monoclinic hafnium dioxide, Co-for-Hf substitution (Co_{Hf}), charge -2, spin 3/2, about C1 symmetry, nucleus: O with 3 Hf at 2.10 to 2.19 Å and 1 Co at 2.22 Å, 2.22 Å from the atom with the most spin by PBEsol on HSE06 geometries => ¹⁷O A_iso -11.0 MHz, ¹⁷O anisotropic HFCC A_aniso (A∥ = A_iso + 2A_aniso) -2.66 MHz, ¹⁷O NQCC -0.80 MHz, atomic spin population (Voronoi partitioning) 0.040 electrons
alpha-quartz silicon dioxide [P3_221], S-for-O substitution (S_{O}), charge +1, spin 1/2, about C1 symmetry, nucleus: O with 2 Si at 1.62 Å, 3.31 Å from the atom with the most spin by PBEsol on HSE06 geometries => ¹⁷O A_iso -5.08 MHz, ¹⁷O anisotropic HFCC A_aniso (A∥ = A_iso + 2A_aniso) -2.77 MHz, ¹⁷O NQCC -4.97 MHz, atomic spin population (Voronoi partitioning) 0.020 electrons